First-principles data

bare (100) face of TiN, reaction Mo(NtBu)2(NMe2)2 → Mo(NtBu)2(NMe2)* + NMe2* (Mo(NtBu)2(NMe2)2 = bis(tert-butylimido)bis(dimethylamido)molybdenum) at a full inhibitor layer of bis(dimethylamino)dimethylsilane (bound by SiMe2(NMe2)2 → SiC4H12N* + C2H6N*; 1.1 per nm²), 1.78 nm² supercell; r²SCAN+rVV10; Bader charge of the reacting Ti atom at the transition state: 1.96 e; Bader charge of the reacting Mo atom at the transition state: 2.00 e; Bader charge of the reacting N atom at the transition state: -1.15 e